Simulation summary

CoB [Pnma] | r²SCAN | average 400–700 nm optical absorption per particle volume for a small spherical nanoparticle in water: 16.4 μm² per μm³
Ge2SiSb3 [C2/m], temperature: 300, mass of: Sb, mass: 74.9 | Boltzmann equation in r²SCAN+D4, with Sb's mass set to 74.9 | off-diagonal share of the phonon thermal conductivity at 300 K from r2SCAN Boltzmann transport with one atomic species assigned a different mass: 1.00 % | Γ_4ph/Γ_total of heat-carrying phonons at 300 K (r2SCAN, BTE, mass of one element changed): 7.0 % | mean free path above which phonons carry half of the heat at 300 K (Boltzmann transport equation, r²SCAN, altered mass for one element): 84.9 nm | κ_ph,a (300 K, r2SCAN BTE, modified mass for one atomic species): 4.39 W/(m·K) | κ_L along b at 300 K (r2SCAN, phonon BTE, modified mass for one element): 19.41 W/(m·K) | c-axis lattice thermal conductivity at 300 K from the Boltzmann transport equation in r2SCAN with the atomic mass of one element altered: 5.87 W/(m·K)
La3YS6 [R-3] | r²SCAN+rVV10 | volume per atom: 28.8 Å^3/atom
orthorhombic GeS | Boltzmann equation in r²SCAN+D4 | proportion of κ_L due to wave-like phonon tunnelling at 300 K (Boltzmann equation, r2SCAN): 2.00 % | κ_l,avg (300 K, phonon BTE, r2SCAN): 5.64 W/(m·K) | r2SCAN+vdW average phonon linewidth-to-frequency ratio at 300 K: 1.2 % | smallest eigenvalue of the κ_L tensor at 300 K (r2SCAN-BTE): 1.83 W/(m·K) | r2SCAN+rVV10 anisotropy ratio (max/min) of the lattice thermal conductivity at 300 K: 5.9 [lab value: thermal conductivity = 2 W/(m K) (single crystal, 298 K, approximate)]
ZnAlAsS [R3m], temperature: 300, mass of: S, mass: 79.0 | Boltzmann equation in r²SCAN+rVV10, with S's mass set to 79 | off-diagonal share of the phonon thermal conductivity at 300 K from r2SCAN Boltzmann transport with one atomic species assigned a different mass: 0.50 % | Γ_4ph/Γ_total of heat-carrying phonons at 300 K (r2SCAN, BTE, mass of one element changed): 9.3 % | mean free path above which phonons carry half of the heat at 300 K (Boltzmann transport equation, r²SCAN, altered mass for one element): 121.2 nm | κ_ph,a (300 K, r2SCAN BTE, modified mass for one atomic species): 16.12 W/(m·K) | κ_L along b at 300 K (r2SCAN, phonon BTE, modified mass for one element): 16.12 W/(m·K) | c-axis lattice thermal conductivity at 300 K from the Boltzmann transport equation in r2SCAN with the atomic mass of one element altered: 15.19 W/(m·K)
Al2SnO5 [P-1] | r²SCAN | Λ_50 at 300 K (phonon BTE, r2SCAN): 97.6 nm | average lattice thermal conductivity κ_L at 300 K without isotope scattering (Boltzmann transport equation, r2SCAN): 10.30 W/(m·K) | four-phonon scattering rate of heat-carrying phonons normalized to their total rate at 300 K (Boltzmann equation, r2SCAN functional): 2.4 %
LuGaO3 [P63cm] | r²SCAN, averaged at 300 K, over all directions | average effective mass of holes: 5.78 m0
CuCdVO4 [Cmcm] | r²SCAN+U | density ρ: 5.50 g/cc | energy above the convex hull of competing phases: 15 meV atom⁻¹
Al2BiAs [I-42d] | r²SCAN+rVV10 | κ_L along a at 300 K (BTE, r2SCAN): 20.37 W/(m·K) | component of the lattice thermal conductivity tensor along b at 300 K (DFT-r2SCAN, BTE): 20.37 W/(m·K) | c-axis lattice thermal conductivity at 300 K from the Boltzmann transport equation with r2SCAN: 17.25 W/(m·K) | Λ_50 at 300 K (phonon BTE, r2SCAN): 365.3 nm | average lattice thermal conductivity κ_L at 300 K without isotope scattering (Boltzmann transport equation, r2SCAN): 19.33 W/(m·K) | four-phonon scattering rate of heat-carrying phonons normalized to their total rate at 300 K (Boltzmann equation, r2SCAN functional): 10.6 %
ScAl2B6 [P6/mmm] | r²SCAN | modulus of rigidity (G): 109 GPa | Young modulus: 277 GPa
Ruddlesden-Popper Sr2TiO4 | HSE | computed smallest direct band-gap energy E_g,dir: 3.76 eV | density ρ: 5.05 g/cc | energy above the convex hull of competing phases: -11 meV atom⁻¹ [lab value: density = 4.7 g/cm³]
Ca3LaCr2Ti2O12 [P1] | r²SCAN+U with independent particles and r²SCAN+U's gap | electronic contribution to the relative permittivity at the independent-particle level: 16.09 | linear absorption coefficient at a wavelength of 589 nm: 4.38 per μm | photovoltaic efficiency limit for an absorber thickness of 50 nm: 0.2 %
Ac3BiO7 [Cmcm], temperature: 300, mass of: Ac, mass: 138.9 | Boltzmann equation in r²SCAN, with Ac's mass set to 138.9 | directionally averaged κ_L at 300 K from the r2SCAN phonon BTE with one element's mass altered: 3.35 W/(m·K) | r2SCAN Boltzmann-transport lattice thermal conductivity κ_l along the best-conducting direction at 300 K after mass substitution on one element: 4.50 W/(m·K) | minimum over directions of the lattice thermal conductivity κ_l at 300 K from r2SCAN Boltzmann transport with mass substitution on one element: 2.14 W/(m·K) | r2SCAN-BTE phonon thermal conductivity anisotropy factor (highest/lowest direction) at 300 K after changing the atomic mass of one element: 2.10 | κ_lat (avg., isotopically pure, 300 K, r2SCAN-BTE, mass of one element modified): 3.35 W/(m·K) | average phonon linewidth-to-frequency ratio at 300 K from the r2SCAN Boltzmann transport equation with the mass of one element modified: 4.47 %
RbAg3In2 [Cmcm] | r²SCAN | E_form: -0.09 eV/atom
TiVB4 [P6/mmm] | r²SCAN | line resistivity at 8 nm linewidth and 300 K (square cross-section, r2SCAN with any spin-orbit coupling correction): 17.8 micro-ohm cm | electron Drude lifetime τ_D at T = 300 K from r2SCAN, with spin–orbit correction if any: 19.0 fs | phonon-limited resistivity at 77 K from the Ziman formula (r2SCAN, including any spin-orbit correction): 0.30 micro-ohm cm | r²SCAN intraband plasma frequency with spin-orbit coupling correction, if any: 5.68 eV | phonon-limited TCR at 300 K (r2SCAN, including any SOC correction): 0.505 % per K | resistivity anisotropy ρ_max/ρ_min: 1.17
Na2MnSiO4 [Pc] | HSE | computed smallest direct band-gap energy E_g,dir: 4.00 eV
LiMnVF6 [P321] | r²SCAN+U, with PBEsol+U's ε∞ | static dielectric constant: 7.4
Ca2ScPt7P3 [I-4m2] | phonons alone in PBEsol, at 300 K | electronic mean free path ℓ at T = 300 K: 6.8 nm
Ga2SiTe [P-4m2], temperature: 600, bands: hse06, carriers: electrons, doping: 19 | strained cells' stresses (r²SCAN) | longitudinal modulus used as AMSET input: 106 GPa
Ga2Ge2O7 [C2/c] | HSE | computed smallest direct band-gap energy E_g,dir: 4.88 eV | computed electronic band gap E_g with SOC included: 4.87 eV
BaO2 [Pa-3], (201) face | r²SCAN (remark: perhaps lowered by a distortion) | surface energy σ: 0.31 J/m2
Cd2TeS [R3m] | strained cells' stresses (r²SCAN+rVV10) | longitudinal modulus used as AMSET input: 69 GPa
RaTi2O5 [Pnma] | r²SCANh (remark: without LO-TO splitting) | top zone-centre optical mode: 920 cm-1
Ti2Ta2In [I4/mmm], wavelength: 555, thickness: 200 | PBEsol, for the best-conducting or the mean polarisation (remark: above a zero of ε1 at 0.98 eV that is too damped to count) | lowest plasmon energy (best-conducting or mean polarization): 18.27 eV
Sr2Pd6As5 [I4/mmm] | r²SCAN | computed band gap: 0.00 eV
CrBr3 [P63/mcm] | r²SCAN+U+rVV10 | E_form: -0.96 eV/atom [lab value: CrBr3 (R-3): formation enthalpy = -427 kJ/mol (298 K)]
Bi2MgSnO6 [P21/c] | Meep, on r²SCAN+rVV10 with the gap of HSE06 | wire-grid PER at 365 nm: 0.4 dB | wire-grid polarizer transmittance at 365 nm: 96 %
Ag2InBSe4 [I-4] | r²SCAN+rVV10 | E_form: -0.31 eV/atom
NaBaTeF [P4/nmm], wavelength: 230, thickness: 2000, diameter: 50, bias: 3, gap: HSE06, bands: semilocal | AMSET (on r²SCAN's bands) | photodiode electron mobility μ_n: 6.3 cm²/Vs | hole mobility in the photodiode: 5.3 cm²/Vs
YAgSb2 [P4/nmm], (103) surface | r²SCAN | surface energy σ: 0.73 J/m2
beta-V2N [P-31m] | isotropic Eliashberg theory in r²SCAN | isotropic Eliashberg T_c: 1.1 K
Ca2ZrTiSi2O10 [P-1] | PBE0 | high-frequency dielectric constant: 3.49 | lowest zone-centre optical mode frequency: 91 cm-1 | highest zone-centre phonon wavenumber with the longitudinal-optical (LO) correction: 1037 cm-1